Calculated properties

1. NbGe(100) surface in No. 198: r²SCAN E_surf 1.78 J/m^2
2. Nb2BiSbO8(11-1) surface in No. 4: r²SCAN E_surf 0.73 J/m^2
3. Hf3Ca8GeO16(21-1) surface in No. 11: r²SCAN VBM depth below vacuum 4.61 eV
4. W2Ta2Sc3KO16(100) surface in No. 13: r²SCAN semilocal ionisation potential IP = E_vac − EV 3.57 eV, semilocal EA -0.27 eV
5. Ga4AsP3 in P-43m: r²SCAN bulk modulus K 84 GPa
6. InSc3O2(012) surface in No. 59: r²SCAN E_surf 1.21 J/m^2
7. alpha-calcium digermanide: r²SCAN E_form -0.56 eV atom⁻¹
8. RbSr3N8 in P4/nmm: r²SCAN+rVV10 area-averaged γ of the equilibrium crystal shape (ECS) 0.37 J/m^2, relative area of the most exposed facet family in the Wulff construction 43 %, flatness of the Wulff construction 1.57, elongation of the equilibrium crystal habit 1, 5 nm particle formation energy -0.515 eV atom⁻¹
9. palladium diarsenide(100) surface in No. 205: r²SCAN r2SCAN molecular adsorption energy of H2S -0.41 eV
10. indium orthovanadate-V: an optimally tuned hybrid (PBE-based, with a spin-orbit correction) calculated lowest direct band gap minus fundamental band gap from the optimally tuned hybrid 0.00 eV
11. CuLaSb2(103) surface in No. 139: r²SCAN work function 4.50 eV
12. Co7Fe in No. 225: r²SCAN shear elastic modulus 93 GPa, E 243 GPa
13. Nb6Ra4O13 in No. 107: r²SCAN bulk modulus K 153 GPa
14. Al5Rh3NiO in No. 115: GGA-PBEsol (remark: the magnetic order is undecided) maximum magnetic moment on an individual atom 0.08 Bohr magnetons, Js 0.00 T, spin polarization ratio at the Fermi energy (absolute value) 12 %
15. Ni3ZrP3 in No. 139: r²SCAN ρ 6.28 g/cm³, energy above the lowest-energy combination of other phases 95 meV per atom, E_coh per atom 5.02 eV atom⁻¹, total density of states (TDOS) at EF 0.38 per eV per atom
16. ordered ScTe0.5Se0.5 in No. 160: r²SCAN E_form -1.57 eV atom⁻¹